Within Meep, on r2SCAN, TaWSe4 (P-6m2) is found to have a polarization extinction ratio (PER) of the wire grid at 365 nm of 22.0 dB and a wire grid polarizer transmission (365 nm) of 69 %.